Calculated properties

cubic Cu (space group Fm$\bar{3}$m)
functional: r²SCAN
near-Fermi-level density of states (DOS, window half-width ≈ 0.2 eV): 0.283 states/eV per atom
average v$_F$: 11.51 10⁵ m/s

half-Heusler NbCoSb (space group F$\bar{4}$3m)
functional: LDA
near-Fermi-level density of states (DOS, window half-width ≈ 0.2 eV): 1.350 states/eV per atom
average v$_F$: 2.226 10⁵ m/s

CaCu2O2 (space group I41/amd)
functional: GGA-PBE
V/N: 13.5 Å3/atom

ScGa2AlO6 (space group Cm), at 3 GPa
functional: PET-OMAD-S (machine-learned potential)
V/N: 10.0 Å3/atom